Task: estimate the DFT-PBE result for cesium strontium bromide (CsSrBr3) (space group No. 62) (+3% biaxial strain in (001), no Poisson relaxation).
Answer: effective mass of electrons 0.37 m₀